Simulation summary

1. rhombohedral Sn3(BO3)2 [R-3c]: r²SCAN+rVV10 formation energy from the elements -1.8 eV atom⁻¹
2. tetragonal SrCuSn2Ge [I4mm]: isotropic Eliashberg theory in PBEsol superconducting transition temperature from isotropic Eliashberg theory 0.0 K
3. B2 ScRu [Pm-3m]: DFT (r2SCAN) total solar absorptance of a smooth, flat surface 38 %, Q_LSP (−ε′/ε″) at 633 nm 0.00, optical reflectivity at a wavelength of 633 nm 28 %, light transmittance τv of a layer of thickness 10 nm under daylight illumination 38 %, 633 nm reflectivity contrast between light polarizations 0 points, avg. imaginary dielectric constant from band-to-band transitions (800–2500 nm) 7.1
4. AlB2-type TbB2: derived from VASP (r²SCAN) and from harmonic phonons (PBEsol) ρc_v (PBEsol, harmonic, 298 K) 2.47 MJ/(m³·K)
5. SrSnP [P4/nmm]: r²SCAN, from the Fermi surface average plasma frequency 4.14 eV
6. triclinic Nd3Gd(BO3)4 [P1]: DFT (r2SCAN) (remark: 4f moments left out; the magnetic order is undecided) magnetic moment per atom 0.3 μB per atom
7. orthorhombic CuAlSeS [I212121]: hybrid DFT (HSE06) calculated Eg 2.6 eV
8. orthorhombic VOF [Pmn21]: r²SCAN+U magnetic moment per atom 0.7 μB per atom
9. Mg2MoTe2Cl4 [P3m1]: r²SCAN+rVV10 with independent particles and HSE06's gap high-frequency dielectric constant ε∞ in the independent-particle approximation 7.14, difference in optical absorption threshold between polarizations 1.06 eV, theoretical maximum solar cell efficiency for a film 500 nm thick 33.5 %, absorption coefficient at 589 nm 13.62 per μm
10. BaNi2Si2 [Cmcm]: r²SCAN, for the best-conducting or the mean polarisation lowest plasmon energy (best-conducting or mean polarization) 11.52 eV
11. orthorhombic SrMg2Pt [Cmcm]: DFT (r2SCAN) total solar absorptance of a smooth, flat surface 34 %, Q_LSP (−ε′/ε″) at 633 nm 0.96, optical reflectivity at a wavelength of 633 nm 65 %, light transmittance τv of a layer of thickness 10 nm under daylight illumination 41 %, 633 nm reflectivity contrast between light polarizations 18 points, avg. imaginary dielectric constant from band-to-band transitions (800–2500 nm) 32.2
12. rhombohedral Rb7CaLu6F27 [R3]: hybrid DFT (HSE06) calculated Eg 7.6 eV
13. tetragonal Al4CS4 [I-4]: DFT (r2SCAN) crystallographic density Dx 2.49 g cm⁻³, energy above the convex hull of competing phases -55 meV per atom, cohesive energy 4.82 eV atom⁻¹
14. orthorhombic Re2Al3Ge [Amm2]: DFT (r2SCAN) crystallographic density Dx 10.19 g cm⁻³, cohesive energy 5.23 eV atom⁻¹, N(EF) 0.501 per eV per atom
15. tetragonal TlNi2Se2 [I4/mmm]: DFT (r2SCAN) largest local moment 0.78 μB, μ_0M_s 0.00 T, abs((N_↑ − N_↓)/(N_↑ + N_↓)) at EF 0.0 %, ferromagnetic stabilization energy relative to the lowest competing magnetic order -9 meV per magnetic atom
16. Sr3YbS4 [Pm-3m]: hybrid DFT (HSE06) calculated Eg 1.8 eV
17. NiSeS [P213]: DFT (r2SCAN) magnetic moment per atom 0.0 μB per atom
18. rock-salt InSe [Fm-3m]: DFT (r2SCAN) minimum ħω_p over polarizations 6.53 eV, total solar absorptance of a smooth, flat surface 37 %
19. trigonal GeO2 [P-31m]: DFT (r2SCAN) formation energy from the elements -1.7 eV atom⁻¹ [measured: GeO2 (phase not stated): formation enthalpy = -580 kJ/mol (298 K)]
20. trigonal La4O5S [P-3m1]: hybrid DFT (HSE06) calculated smallest direct gap 4.43 eV
21. hexagonal Ca2PtCuP2 [P-6m2]: r²SCAN+rVV10 formation energy from the elements -1.1 eV atom⁻¹
22. ScAl2Si [I4/mmm]: DFT (r2SCAN) crystallographic density Dx 3.17 g cm⁻³, energy above the convex hull of competing phases 72 meV per atom, cohesive energy 4.37 eV atom⁻¹, N(EF) 0.27 per eV per atom
23. scheelite-type PbMoO4: r²SCAN+rVV10 static dielectric constant 24 [measured: static permittivity = 34 (along a)]
24. tetragonal CsScPb [P4/nmm]: DFT (r2SCAN) magnetic moment per atom 0.0 μB per atom